Simulation summary

r²SCAN run on ordered Mg0.75Zn0.25 (space group I4/mmm, No. 139) finished: volume = 19.9 Å3/atom
r²SCAN run on Ta4Ni3H (space group Amm2) finished: volume = 13.1 Å3/atom
r²SCAN run on Pd8Pt11Zn5 (space group P4/mmm, No. 123) finished: volume = 14.7 Å3/atom
r²SCAN run on Yb2Hg (space group Pnma) finished: volume = 28.2 Å3/atom
r2SCAN+rVV10 run on Ag2Rb2SSe (space group Amm2, No. 38) finished: volume = 29.8 Å3/atom
r2SCAN+D4 run on PtN4Cl4 (space group I4/m) finished: volume = 25.3 Å3/atom
r²SCAN run on LiO2Tl (space group I41/amd, No. 141) finished: volume = 11.9 Å3/atom
r²SCAN run on H6K2O6Ti (space group R-3, No. 148) finished: volume = 9.8 Å3/atom